DFT results

Formula & Case & Functional & Remark & Core-level C 1s binding energy (from the vacuum level of the adsorbate-free surface, calibrated to one measured line) [eV] \\
\hline
α-cristobalite SiO2(101) with 4.9 Q³ silanols/nm² & C atom (in C5H5MgO3; bonded to H, 2 C and Mg) of the adsorbed product of the step O-Mg(C5H5)* + O3 → O-Mg(C5H5O3)* (earlier: MgCp2 binds at O-H and loses Cp as CpH), coverage 0.61 per nm² & HSE06 ΔSCF on r²SCAN+rVV10 geometries & its lab check passed, but had no case like this; the product may have lower forms & 288.40 \\